Calculated properties

Y3Rh2B2N3 (space group I4/mmm) was studied in DFT-r2SCAN, where its interband ε2 (3 eV) equals 8.3 and its interband ε2 (5 eV) equals 6.5.
Within DFT-r2SCAN, Zn3Ga (space group Pm-3m) is found to have an interband ε2 (3 eV) of 7.8 and an interband ε2 (5 eV) of 1.5.
Y2IrZn16 intermetallic (space group R3m) was studied in DFT-r2SCAN, where its interband ε2 (0.5 eV) equals 122, its interband ε2 (0.75 eV) equals 70, its interband ε2 (1 eV) equals 55, its interband ε2 (1.25 eV) equals 36, its interband ε2 (1.5 eV) equals 26 and its interband ε2 (2 eV) equals 19.
Within DFT-r2SCAN, Ni2Cu3In (space group P6/mmm) is found to have an interband ε2 (0.5 eV) of 65, an interband ε2 (0.75 eV) of 37, an interband ε2 (1 eV) of 38, an interband ε2 (1.25 eV) of 23, an interband ε2 (1.5 eV) of 14 and an interband ε2 (2 eV) of 14.
Within DFT-r2SCAN, MgGa3Al intermetallic (space group Cmce) is found to have an interband ε2 (3 eV) of 11 and an interband ε2 (5 eV) of 2.2.
Within DFT-r2SCAN, PtCuZn3Sn2 (space group P63/mmc) is found to have an interband ε2 (0.5 eV) of 54, an interband ε2 (0.75 eV) of 34, an interband ε2 (1 eV) of 30, an interband ε2 (1.25 eV) of 32, an interband ε2 (1.5 eV) of 41 and an interband ε2 (2 eV) of 29.
CaGa2Al2 intermetallic (space group I4/mmm) was studied in DFT-r2SCAN, where its interband ε2 (0.5 eV) equals 29, its interband ε2 (0.75 eV) equals 22, its interband ε2 (1 eV) equals 14, its interband ε2 (1.25 eV) equals 14, its interband ε2 (1.5 eV) equals 19 and its interband ε2 (2 eV) equals 28.
Within DFT-r2SCAN, NbPd15Sn4 (space group P4/mmm) is found to have an interband ε2 (3 eV) of 15 and an interband ε2 (5 eV) of 6.4.
Within DFT-r2SCAN, Ca2AlSi3 (calcium aluminum silicide) (space group Imm2) is found to have an interband ε2 (3 eV) of 12 and an interband ε2 (5 eV) of 7.8.
Ti5TaC6 (titanium tantalum carbide) (space group C2/m) was studied in DFT-r2SCAN, where its interband ε2 (0.5 eV) equals 12, its interband ε2 (0.75 eV) equals 8.1, its interband ε2 (1 eV) equals 8.0, its interband ε2 (1.25 eV) equals 8.7, its interband ε2 (1.5 eV) equals 12 and its interband ε2 (2 eV) equals 17.
Within DFT-r2SCAN, SrLa2Au3 intermetallic (space group P4/mmm) is found to have an interband ε2 (3 eV) of 3.7 and an interband ε2 (5 eV) of 7.7.
Sr2PdZn2 intermetallic (space group Amm2) was studied in DFT-r2SCAN, where its interband ε2 (0.5 eV) equals 66, its interband ε2 (0.75 eV) equals 42, its interband ε2 (1 eV) equals 25, its interband ε2 (1.25 eV) equals 17, its interband ε2 (1.5 eV) equals 14 and its interband ε2 (2 eV) equals 8.7.